Calculated properties

Task: estimate the RPBE result for symmetric [1-210] tilt GB on the (20-21) plane in hcp Ru (remark: the same calculation in r2SCAN missed its lab check).
Answer: grain boundary energy per unit area 0.945 J/m^2

Task: estimate the DFT (r2SCAN) result for an O atom (bonded to 4 In; 3.23 Å from the defect) at interstitial H (charge -1; as a hydroxyl; nearest metals Zn at 2.6 Å, In at 2.7 Å, In at 2.8 Å, Zn at 2.9 Å and In at 3.1 Å) in non-crystalline In-Zn oxide of metal composition In:Zn = 2:1 (remark: not checked against measurements; a learned potential made the glass; it may ionize in a larger cell; metals trap two of the electrons, and in HSE06 such forms are almost never as stable as charge +1; without the cell's charged background, about 0.2 eV higher per unit of positive charge; with the core hole its sign may differ).
Answer: initial-state oxygen 1s core-electron binding energy minus its mean value in the film without defects -0.17 eV and initial-state O 1s core-level binding energy shift relative to the same atom in the defect-free structure -0.45 eV

Task: estimate the harmonic transition-state theory on RPBE//rev-vdW-DF2 result for the surface reaction CH3C(CH)N* + O* ⟶ CH3C(C)N* + OH* on the Mo(321) slab.
Answer: 200 °C forward rate constant per site at unit coverages, log10(k/s⁻¹) -0.5, 300 °C forward rate constant per site at unit coverages, log10(k/s⁻¹) 1.8, 400 °C forward rate constant per site at unit coverages, log10(k/s⁻¹) 3.4 and base-10 logarithm of the per-site reverse rate constant in s⁻¹ at 300 °C and unit coverages 4.1

Q: What does transition-state theory on r²SCAN+rVV10 give for one NO molecule in BPSG with an atomic ratio B:P:Si = 3:2:14 (modeled as Si28B6P4O75) (site: bottleneck of one cell, ring atoms: 5 Si, 1 B, 1 P, 7 O, center to nearest atom of undisturbed glass: 1.95 Å, closest contact: N–O 2.36 Å) (remark: not checked against measurements; the glass is a bond-switching model; the search can miss sites where the gas takes an electron or reacts; uncertain by an order of magnitude or more; a real film may be far more permeable)?
A: The log₁₀[P/(mol m⁻¹ s⁻¹ Pa⁻¹)] (that cell, dilute gas, 25 °C) is -24.0, the log₁₀[P/(mol m⁻¹ s⁻¹ Pa⁻¹)] (that cell, dilute gas, 200 °C) is -20.7, the log₁₀[P/(mol m⁻¹ s⁻¹ Pa⁻¹)] (that cell, dilute gas, 400 °C) is -19.0 and the log₁₀[P/(mol m⁻¹ s⁻¹ Pa⁻¹)] (that cell, dilute gas, 900 °C) is -17.1.

Q: What does scalar-relativistic r²SCAN give for a free pair of neutral scandium and palladium atoms (lowest-energy electronic solution found)?
A: The energy of the highest occupied orbital at an internuclear distance of 1.2 Å is -3.04 eV, the energy of the highest occupied orbital at an internuclear distance of 1.3 Å is -2.99 eV, the energy of the highest occupied orbital at an internuclear distance of 1.4 Å is -3.20 eV, the energy of the highest occupied orbital at an internuclear distance of 1.5 Å is -3.27 eV, the energy of the highest occupied orbital at an internuclear distance of 1.6 Å is -3.33 eV and the energy of the highest occupied orbital at an internuclear distance of 1.8 Å is -3.45 eV.

Q: What does DFT (r2SCAN) give for the Σ3 (55-1)/(117)[1-10] asymmetric tilt grain boundary in CsCl-type IrAl (remark: a lower structure may exist)?
A: The largest interstitial void radius, measured to the nearest nucleus is 2.14 Å.

Q: What does r²SCAN+rVV10 give for the reaction Al-O + H2O → Al-OH + H-O of one molecule with one Al-O bond in non-crystalline MgAl2O4 (at one 1.91 Å bond picked as typical, with the attacked Al bonded to 6 O, and the leaving O to 3 Al and 1 Mg at angles of 91°, 95° and 166° to the bond, before the molecule comes) (remark: a learned potential made the glass)?
A: The net atomic charge on the attacked Al (Bader) is 2.51 e and the atoms-in-molecules (AIM) net charge of the leaving oxygen is -1.68 e.

Q: What does LAK on r²SCAN geometries give for an O atom (bonded to 3 In and 1 Ga; 3.75 Å from the defect) at interstitial H (charge -1; as a hydroxyl; nearest metals Ga at 2.4 Å, In at 2.6 Å, Ga at 2.9 Å, Ga at 3.0 Å and Ga at 3.1 Å) in non-crystalline In-Ga oxide of metal composition In:Ga = 1:1 (remark: such values missed their lab check; a learned potential made the glass; metals trap two of the electrons, and in HSE06 such forms are almost never as stable as charge +1; includes a lasting rearrangement of the glass)?
A: The ¹⁷O quadrupolar coupling constant C_Q is -2.01 MHz.